RPBE on rescaled PBEsol geometries run on TiN (Fm-3m), B step (close-packed, with a triangular microfacet) on the N-ended (111) surface, unreconstructed, one layer high (remark: not checked against measurements; a single point with large forces left, so relaxing it would change the energy; may include a rearrangement that the flat terrace's cell can't make; the unreconstructed terrace may be unstable against steps; fitted to a few narrow terraces) finished: step-step interaction coefficient A (energy per unit length A/w², terrace width w) = 3573 meV Å
RPBE on rescaled PBEsol geometries run on Ta (Im-3m), [1-10]-oriented step edge on the (110) face, 1 ML high, unreconstructed (remark: not checked against measurements; not resolved from the numerical error) finished: step-step interaction coefficient A (energy per unit length A/w², terrace width w) = 42 meV Å